Calculated properties

Task: estimate the r2SCAN+rVV10 with HSE06 band edges result for a cubic ZnS(110)/cubic Si(100) heterostructure, coincidence cell 3.
Answer: valence band offset Ev(ZnS) − Ev(Si) -1.78 eV and conduction band offset Ec(ZnS) − Ec(Si) 0.513 eV
Experimentally, the interface of Si with ZnS has a valence band offset of 1.7 eV (in size, (001) face, Si(001) substrate).